DFT-r2SCAN gives Y5Ir3 (P4/ncc) a Fermi velocity of 1.80 10⁵ m/s.
DFT-r2SCAN predicts that Y5Cu2Bi (I4/mcm) has a Fermi velocity of 2.10 10⁵ m/s.
DFT-r2SCAN gives Pr5OsTl2 (Pbam, #55) a Fermi velocity of 2.83 10⁵ m/s.
DFT-r2SCAN predicts that ThSc3Ru4 (R-3m, #166) has a Fermi velocity of 5.03 10⁵ m/s.